Q: What does r2SCAN with a full core hole give for an O atom (of a hydroxyl; neighbours Ga at 1.90 Å (which has 4 O), Zn at 2.14 Å (4 O), Zn at 2.33 Å (4 O); H at 0.989 Å; 0.99 Å from the defect) at interstitial H (charge +1; as a hydroxyl; nearest metals Ga at 2.4 Å, Ga at 2.6 Å, Zn at 2.6 Å, Zn at 2.6 Å and Zn at 2.6 Å) in amorphous Ga-Zn-O with Ga:Zn = 1:1 (1 eV broadening, energy scale calibrated to ZnO's measured peak) (remark: not checked against measurements; a learned potential made the glass; includes a lasting rearrangement of the glass)?
A: The peak absorption cross section at the oxygen K edge (1st peak out of 2) is 0.85 Mb and the O K-edge XANES peak height (absolute cross section, 2nd of 2 peaks) is 1.48 Mb.

Task: estimate the r2SCAN with a full core hole result for an O atom (of a hydroxyl; neighbours Zn at 1.90 Å (which has 4 O), In at 2.14 Å (5 O); H at 0.972 Å; 0.97 Å from the defect) at interstitial H (charge +1; as a hydroxyl; nearest metals Zn at 2.5 Å, In at 2.7 Å, Zn at 3.0 Å, Zn at 3.1 Å and Ga at 3.4 Å) in low-density a-InGaZnO4 model with ρ = 5.24 g·cm⁻³ (1 eV broadening, energy scale calibrated to ZnO's measured peak) (remark: not checked against measurements; a learned potential made the glass; includes a lasting rearrangement of the glass).
Answer: peak absorption cross section at the oxygen K edge (1st peak out of 2) 1.38 Mb and O K-edge XANES peak height (absolute cross section, 2nd of 2 peaks) 0.43 Mb